Within PBE0-D3(BJ)//ωB97X-D3(BJ), cleavage of the CF3CF2CFCF2CF2CF3–F bond in gas-phase C6F14 (parent molecule: perfluorohexane) (remark: not checked against measurements) is found to have a bond strength (BDE, 0 K) of 4.61 eV.
Within r²SCAN, decohesion at a (111) layer of phosphorus atoms substituting for silicon in silicon [Fd-3m, #227] (P coverage 1.95 atoms nm⁻² or 1 per 4 primitive 1×1 cells, no net cell charge, cleavage through a 2.36 Å interlayer gap) is found to have an ideal work of separation (rigid, fully separated) of 2.708 J m-2.
Within HSE06 on r²SCAN geometries, slip by 1/3[1-100] on (0001) in SiC [P63mc] (6H polytype, in the glide set, with 2×10²⁰ free electrons per cm³) (remark: not checked against measurements) is found to have an unstable stacking-fault energy, relaxed only along the normal of 3148 mJ/m² and a GSFE at full slip (normal relaxation only) of -10.3 mJ/m².
Within ωB97M-V//r²SCAN+rVV10, the HfCl4 adsorption complex on OH-covered amorphous Ta2O5, with 4.7 OH groups/nm² (molecular adsorption, coverage 0.79 nm⁻²) (remark: not checked against measurements; distant slab atoms move, so it may depend on the cell's size; one small patch, and a learned potential made the glass; the surface is metastable, as it has a lower form) is found to have a binding energy to the surface (negative if bound) of -2.37 eV.
nitrogen substituting for oxygen in amorphous indium gallium zinc oxide (In:Ga:Zn = 10:1:1) (mean over sites, E_F = E_CBM, vs. ½N2 and ½O2) was studied in HSE06 (remark: a learned potential made the glass; not checked against measurements, and a related check on crystals missed; a single hole may be bound too weakly), where its defect formation energy E^f[X^q] for q = 0 equals 4.65 eV.
The point defect N_i in HZO [Pc, #7] (polar orthorhombic phase, alternating Hf and Zr (001) layers, charge state +3, C1 symmetry) was studied in HSE06 at r²SCAN's lattice, where its average N–O bond length over 3 bonds to the defect N equals 1.400 Å.
An O atom (of a hydroxyl; neighbours Ga at 1.97 Å (which has 4 O), In at 2.24 Å (5 O), Zn at 2.31 Å (5 O); H at 0.966 Å; 0.97 Å from the defect) at interstitial H (charge +1; as a hydroxyl; nearest metals Ga at 2.4 Å, In at 2.6 Å, Zn at 2.8 Å, Ga at 3.2 Å and Zn at 3.3 Å) in low-density amorphous InGaZnO4 (4.75 g/cm³) was studied in r²SCAN (remark: not checked against measurements; a learned potential made the glass; without the cell's charged background, about 0.2 eV higher per unit of positive charge; with the core hole its sign may differ), where its initial-state O 1s core-level binding energy shift relative to the O average in the defect-free film equals 1.13 eV and its initial-state O 1s core-level binding energy shift relative to the same atom in the defect-free structure equals 2.09 eV.
Within r²SCAN, an O atom (bonded to 2 In, 1 Ga and 1 Zn; 3.04 Å from the defect) at an O vacancy holding two H (charge +2; as one H on metal and a hydroxyl; the missing O was bonded to 2 In, 1 Ga and 1 Zn; nearest metals In at 1.6 Å, Ga at 2.4 Å, In at 2.5 Å, Zn at 2.8 Å and In at 3.7 Å) in amorphous In-Ga-Zn oxide (In:Ga:Zn = 4:1:1) (remark: such values missed their lab check; a learned potential made the glass; the sign means little, as η is near 1) is found to have a ¹⁷O quadrupole coupling constant (C_Q) of -1.97 MHz and an asymmetry parameter η of the electric field gradient tensor of 0.99.
interstitial oxygen in a monoclinic HfO2(001) stack between Ti3AlC(001) electrodes (7.5×10¹³ defects/cm² in monoclinic HfO2, 7.6 Å from the electrode's outermost atomic layer at interface 1) was studied in LAK (remark: one site in one model; the defect moves or rebonds away from this site), where its defect charge state with E_F aligned to the electrode Fermi level equals -2 e, its number of electrons transferred from the defect to the electrode (Bader) equals -0.49 and its net atomic charge of O from Bader analysis equals -1.35 e.
interstitially incorporated Nb in amorphous Ru50Ta50 (starting positions at the largest voids, after relaxation, mean over sites) was studied in RPBE on r²SCAN geometries (remark: not checked against measurements; a learned potential made the glass; other atoms move most in some hops), where its insertion energy at the transition state of the easiest hop, with respect to bulk Nb equals 2.01 eV.
Within DD-r²SCAN, the C_Ge-V_Ge associate in diamond-cubic germanium (spin magnetic moments of 1 and 2 μB in charge states -1 and -2, respectively) (remark: the spin is unsure; other motions may carry the capture; depends on the cell's size; such barriers missed their lab check, and real ones can be far lower) is found to have an activation barrier for capture of a hole at charge -2, Marcus model of 0.55 eV.
Within r²SCAN+rVV10, wurtzite Al0.75Sc0.25N with Ga on 8.33% of the cation sites ((0001) film at +1% biaxial strain, one quasi-random Al32Sc12Ga4N48 cell) (remark: not checked against measurements) is found to have a κ_⊥ (static, perpendicular to c, fixed strain) of 9.35 and a static k value along c at fixed strain of 12.60.
Within HSE06-D3(BJ)//r²SCAN+rVV10, the reaction Hf* + F* + SiCl4(g) → HfCl* + SiFCl3(g) at the added Hf atom (originally bonded to 6 F) on HfF4(100) with an extra HfF4 formula unit (1.52 nm² surface cell) (remark: not checked against measurements) is found to have a ΔE_uptake of the ligand of -0.26 eV.
wurtzite GaN alloyed with Zn at 4.17% of the metal sites and O at 4.17% of the non-metal sites (σ = 0, single SQS configuration, Ga46Zn2N46O2) was studied in r²SCAN+rVV10, where its effective coordination number of Ga equals 4.0, its average first-shell bond length of Ga equals 1.942 Å, its effective coordination number of Zn equals 3.8, its average first-shell bond length of Zn equals 2.005 Å, its effective coordination number of N equals 4.0 and its average first-shell bond length of N equals 1.942 Å.
Within HSE06 on r²SCAN+rVV10 geometries, a free-standing (101) film of 8 cation layers cut from polar orthorhombic (Pca21) HfO2 (polar axis c, at +1.5% biaxial strain, bare) (remark: not checked against measurements; it may have no barrier to the lower form; only metastable) is found to have a vacuum level on the side the polarization points toward minus that on the opposite side of -2.23 eV.
Within ωB97M-V//ωB97X-D3(BJ), the WCl⁺ + O + 2e⁻ channel in electron ionization of gaseous WOCl (remark: not checked against measurements) is found to have a 0 K thermochemical limit for the reaction of 15.36 eV.